First-principles data

GaBN2 (space group P3m1), +1.6% isotropic strain within the (0001) plane
functional: PBEsol
E_strain: 6.815 meV atom⁻¹
average in-plane stress (tensile positive): 7.989 GPa

La2Co2GaAs (space group Imm2)
functional: PBEsol
volume per atom: 20.1 Å^3/atom